DFT results

- Ag1 Co1 (Pm-3m): PBE formation energy 0.55 eV per atom
- ordered AlSe0.75S0.25 (P3m1): rev-vdW-DF2 formation energy -0.80 eV per atom